Computed values

Crystal; Space group; Theory; Magnetic moment per atom [Bohr magnetons per atom]
H2 O3 V1; C2/c, no. 15; r²SCAN+rVV10; 0.00